First-principles data

With r2SCAN+rVV10, we obtain for a C atom (in C12H33HfN4; bonded to 2 H, N and C; C-N 1.45 Å, C-C 1.53 Å; one of 3 alike) of reacted Hf(NEtMe)4 (turned into C12H33HfN4 (with H from the slab, on O)) on SiO₂(0001) (α-quartz, 9.7 geminal silanols/nm²) (surface concentration Γ = 0.70 nm⁻²) (remark: other products may be lower) a shortest C–H bond of 1.09 Å, a longest C–H bond length of 1.10 Å and a height relative to the topmost heavy atom of the surface before adsorption of 5.5 Å.

Calculations on a C atom (in C2H5Zn; bonded to 3 H and C) of the adsorbed product of the step ZnEt2 → ZnEt* + Et* on Ru(0001), with a quarter layer of O in hcp hollows (2×2) (coverage 0.99 per nm²) with r2SCAN+rVV10 (remark: the product may have lower forms) yield a shortest C–H bond of 1.09 Å, a longest C–H bond length of 1.10 Å, a C-C bond distance of 1.53 Å and a height relative to the topmost heavy atom of the surface before adsorption of 3.1 Å.

With r2SCAN+rVV10, we obtain for a C atom (in CH3; bonded to 3 H, and to 3 Mo of the surface) of reacted AlMe2(OiPr) (split into C4H10AlO (on Mo) and CH3 (on Mo)) on bare Mo(110) (coverage 0.89 per nm²) (remark: other products may be lower) a shortest C–H bond of 1.11 Å, a longest C–H bond length of 1.12 Å, a shortest adsorbate–surface C–Mo distance of 2.29 Å, a d_max(C–Mo) to the surface of 2.44 Å and a height relative to the topmost heavy atom of the surface before adsorption of 1.8 Å.

With r2SCAN+rVV10, we obtain for a C atom (bonded to 3 H and Al; C-Al 1.95 Å) of intact adsorbed AlMe2Cl on OH-terminated m-HfO₂(1̄11) (terminal OH: 2.3 nm⁻², bridging OH: 2.3 nm⁻²) (surface concentration Γ = 0.76 nm⁻²) a shortest C–H bond of 1.09 Å, a longest C–H bond length of 1.10 Å and a height relative to the topmost heavy atom of the surface before adsorption of 3.0 Å.

With r2SCAN+rVV10, we obtain for a C atom (bonded to 3 H and C; one of 3 alike) of intact adsorbed (2,4-dimethylpentadienyl)(ethylcyclopentadienyl)ruthenium on pristine tungsten (110) substrate (surface concentration Γ = 0.88 nm⁻²) (remark: partly dissociated, with a bond stretched by over 18%) a shortest C–H bond of 1.09 Å, a longest C–H bond length of 1.10 Å, a C-C bond distance of 1.51 Å and a height relative to the topmost heavy atom of the surface before adsorption of 3.5 Å.

Calculations on a C atom (bonded to 3 H and Si; C-Si 1.86 Å; one of 5 alike) of intact adsorbed SiMe3(NHSiMe3) on (2×2)-O_fcc/Ir(111) at θ_O = 0.25 (surface concentration Γ = 0.98 nm⁻²) with r2SCAN+rVV10 yield a shortest C–H bond of 1.09 Å, a longest C–H bond length of 1.10 Å and a height relative to the topmost heavy atom of the surface before adsorption of 2.9 Å.

Calculations on a C atom (in C12H30HfN3; bonded to 2 H, N and C; one of 6 alike) of the adsorbed product of the step O-H* + Hf(NEt2)4 → O-Hf(NEt2)3* + HNEt2 on hydroxylated (0001) surface of α-Al₂O₃ with a bridging OH density of 15.3 nm⁻² (surface concentration Γ = 0.73 nm⁻²) with r2SCAN+rVV10 (remark: the product may have lower forms) yield a shortest C–H bond of 1.09 Å, a longest C–H bond length of 1.10 Å, a bond length d(C-N) of 1.47 Å, a C-C bond distance of 1.53 Å and a height relative to the topmost heavy atom of the surface before adsorption of 4.5 Å.